Simulation summary

Crystal  Space group  Functional  Remark  Result  measured
triclinic Ba₈SnGe₃P₈  #1  PET-MAD-S 1.6 (machine-learned potential)  -  shear modulus (Hill average) 22.11 GPa; Young's modulus (Hill average) 55.63 GPa; highest zone-centre vibration of the computed cell 361.3 cm⁻¹; energy of mixing from Ba2GeP2 and Ba2SnP2 in the P21/c structure 4.814 meV/atom; Poisson's ratio (Hill average) 0.258; longitudinal speed of sound in a polycrystal 3.840 km/s  -
orthorhombic La₃Ag₂NiGaSn₂  #38  SevenNet-l3i5 (machine-learned potential)  -  shear modulus (Hill average) 15.54 GPa; Young's modulus (Hill average) 42.49 GPa; highest zone-centre vibration of the computed cell 130.5 cm⁻¹; energy of mixing from La3Ag2NiSn3 and La3Ag2NiGa3 in the P-62m structure 6.704 meV/atom; Poisson's ratio (Hill average) 0.367; longitudinal speed of sound in a polycrystal 3.155 km/s  -
triclinic Cd₂Zn₂Hg₂S₅Te  #1  Stillinger-Weber (force field)  -  shear modulus (Hill average) 30.53 GPa; Young's modulus (Hill average) 79.60 GPa; highest zone-centre vibration of the computed cell 434.3 cm⁻¹; energy of mixing from Cd2Zn4S5Te and Cd2Hg4S5Te in the P3 structure 4.370 meV/atom; Poisson's ratio (Hill average) 0.303; longitudinal speed of sound in a polycrystal 4.288 km/s  -
Tl8S2TeSe  P-1  DFT (PBEsol)  -  shear modulus (Hill average) 9.59 GPa; Young's modulus (Hill average) 24.99 GPa; highest zone-centre vibration of the computed cell 179.1 cm⁻¹; energy of mixing from Tl4SSe and Tl4STe in the C2/m structure 2.245 meV/atom; Poisson's ratio (Hill average) 0.303; longitudinal speed of sound in a polycrystal 1.993 km/s  -
tetragonal Ba₂Cu₃BiO₆  #123  MACE-MPA-0 (machine-learned potential)  -  shear modulus (Hill average) 28.41 GPa; Young's modulus (Hill average) 74.76 GPa; elastic constant C11 168.3 GPa; elastic constant C12 71.22 GPa; elastic constant C13 33.24 GPa; elastic constant C33 70.54 GPa  -
monoclinic NaRuPb₂O₆  #14  DFT (PBEsol)  doubtful  shear modulus (Hill average) 36.64 GPa; Young's modulus (Hill average) 95.41 GPa; Poisson's ratio (Hill average) 0.302; longitudinal speed of sound in a polycrystal 3.998 km/s; transverse speed of sound in a polycrystal 2.129 km/s; elastic Debye temperature 300.9 K  -
wurtzite GaN  P63mc  r2SCAN meta-GGA  -  shear modulus (Hill average) 114.4 GPa; Young's modulus (Hill average) 287.2 GPa; elastic constant C11 362.8 GPa; elastic constant C12 131.1 GPa; elastic constant C13 90.57 GPa; elastic constant C33 409.0 GPa  shear modulus 120 GPa (isotropic average), Young's modulus 295 GPa (nanoindentation), C11 390 GPa (wurtzite), C12 145 GPa (298 K), C13 110 GPa (wurtzite, 298 K), C33 390 GPa (wurtzite, 298 K)
Ba2Mg2BiAsH2  P21/m  DFT (PBEsol)  -  shear modulus (Hill average) 23.26 GPa; Young's modulus (Hill average) 56.95 GPa; highest zone-centre vibration of the computed cell 834.7 cm⁻¹; Poisson's ratio (Hill average) 0.224; longitudinal speed of sound in a polycrystal 3.506 km/s; transverse speed of sound in a polycrystal 2.091 km/s  -
orthorhombic Co₂NiPt₂  #38  EAM (force field)  -  shear modulus (Hill average) 59.45 GPa; Young's modulus (Hill average) 162.9 GPa; highest zone-centre vibration of the computed cell 263.2 cm⁻¹; energy of mixing from Co2Pt3 and Co2Ni3 in the I4/mmm structure -42.92 meV/atom; Poisson's ratio (Hill average) 0.370; longitudinal speed of sound in a polycrystal 4.364 km/s  -
monoclinic ordered TiSi₀.₅Ge₁.₅  #6  PET-OMat-S (machine-learned potential)  -  shear modulus (Hill average) 63.50 GPa; Young's modulus (Hill average) 158.6 GPa; energy of mixing from TiSi2 and TiGe2 in the Cmcm structure 14.13 meV/atom; Poisson's ratio (Hill average) 0.248; longitudinal speed of sound in a polycrystal 5.649 km/s; transverse speed of sound in a polycrystal 3.268 km/s  -
SrIr2In2  I4/mmm  SevenNet-l3i5 (machine-learned potential)  -  shear modulus (Hill average) 15.88 GPa; Young's modulus (Hill average) 44.91 GPa; elastic constant C11 103.9 GPa; elastic constant C12 65.02 GPa; elastic constant C13 88.18 GPa; elastic constant C33 123.2 GPa  -
orthorhombic Co₅Pd₃  #38  MEAM (force field)  -  shear modulus (Hill average) 132.5 GPa; Young's modulus (Hill average) 343.0 GPa; highest zone-centre vibration of the computed cell 325.0 cm⁻¹; energy of mixing from Co and Pd in the P63/mmc structure -129.3 meV/atom; Poisson's ratio (Hill average) 0.294; longitudinal speed of sound in a polycrystal 6.702 km/s  -
tetragonal Pt₄Ni₃Pd₃Cu₂  #139  EAM (force field)  -  shear modulus (Hill average) 54.13 GPa; Young's modulus (Hill average) 147.6 GPa; highest zone-centre vibration of the computed cell 240.0 cm⁻¹; energy of mixing from Pt2Pd3Cu and Pt2Ni3Cu in the P4/mmm structure 23.66 meV/atom; Poisson's ratio (Hill average) 0.364; longitudinal speed of sound in a polycrystal 4.170 km/s  -
hexagonal ordered In₁.₅Al₀.₅O₃  #187  DFT (PBEsol)  -  shear modulus (Hill average) 61.92 GPa; Young's modulus (Hill average) 166.0 GPa; elastic constant C11 259.5 GPa; elastic constant C12 164.8 GPa; elastic constant C13 116.7 GPa  -
CaSc2Pd2  P4/mbm  PET-MAD-S 1.6 (machine-learned potential)  -  shear modulus (Hill average) 18.94 GPa; Young's modulus (Hill average) 51.85 GPa; elastic constant C11 89.54 GPa; elastic constant C12 63.37 GPa; elastic constant C13 51.71 GPa; elastic constant C33 83.93 GPa  -
tetragonal Sc₂NiGa  #123  PET-OMat-S (machine-learned potential)  -  shear modulus (Hill average) 47.27 GPa; Young's modulus (Hill average) 121.1 GPa; elastic constant C11 148.6 GPa; elastic constant C12 62.71 GPa; elastic constant C13 70.59 GPa; elastic constant C33 124.3 GPa  -